Computed values

Co$_2$NiAgAl$_4$(100) slab (Cmmm, No. 65), 15.1 Å film / BEEF-vdW (remark: doubtful: it includes the strain energy of another functional's geometry) / surface energy: 1.80 J/m²
SrPdP (P63/mmc), S substituting for P, 1 in 8 / optB88-vdW (remark: doubtful: it includes the strain energy of another functional's geometry) / substitution energy E$_{sub}$: -1.10 eV
HfSnSi$_2$O$_8$ (Cmmm, No. 65), neutral hydrogen interstitial (H$_{\mathrm{i}}$), 48-atom cell, from the pure elements / r2SCAN (remark: doubtful: it includes the strain energy of another functional's geometry) / formation energy E$_f$: 2.47 eV
FeW$_3$ (Fm-3m, No. 225) / PBEsol / formation energy: 0.17 eV atom⁻¹
Co$_2$Al$_3$Si (Fd-3m, No. 227) / PET-OMat-S (machine-learned potential) / formation energy: -0.48 eV atom⁻¹
HfVO$_4$ (P2/c, No. 13) / r2SCAN / atomic volume: 10.3 Å³ per atom
Nb$_2$Se$_3$ (P3m1, No. 156), free-standing 2D crystal, 2 layers / HSE06+D3(BJ) (remark: doubtful) / WF: 5.32 eV
AgCo$_2$NiF$_8$, slab model of the (010) surface, about 10 Å thick (on the ordered crystal's own axes), with Br for the outermost F / HISS / maximum local spin moment: 2.847 μ_B
In$_2$Ga$_3$AlSb$_6$ (Pm, No. 6), neutral gallium vacancy (V$_{\mathrm{Ga}}$) (site 2 of 3), 24-atom cell, from the pure elements / r2SCAN (remark: doubtful) / formation energy E$_f$: 2.46 eV
HfSbSe4 (C2/m) / r²SCAN+D3(BJ) / DOS within ~0.4 eV of E$_F$: 0.287 states/eV per atom
AuGaTe$_3$(010) slab (P-1, No. 2), 19.2 Å film / HISS / calculated bandgap energy: 0.44 eV
Ca$_2$Co$_4$Ge$_3$P (P4mm, No. 99), neutral germanium-on-phosphorus antisite (Ge$_{\mathrm{P}}$), 40-atom cell / r2SCAN / DOS within ~0.4 eV of E$_F$: 0.496 states/eV per atom / DOS spin polarization near E$_F$: 14.29 % / net spin magnetisation per cell: 2.917 μ_B / maximum local spin moment: 0.482 μ_B
La2Rh3Ni (R-3m), Au substituting for Rh, 1 in 12 / PET-OMat-S (machine-learned potential) / substitution energy E$_{sub}$: 0.07 eV
wolframite NiWO$_4$, chlorine-on-oxygen substitution (Cl$_{\mathrm{O}}$) (next to 1 Ni and 2 W), 1 in 16 / PBEsol (remark: not the ground state) / substitution energy E$_{sub}$: 2.53 eV
Sc$_2$Se(100) slab (Pnma, No. 62), 14.4 Å film / PBEsol / DOS within ~0.2 eV of E$_F$: 1.047 states/eV per atom
Ba$_4$As$_2$Se (Fd-3m, No. 227) / PBEsol / atomic volume: 44.2 Å³ per atom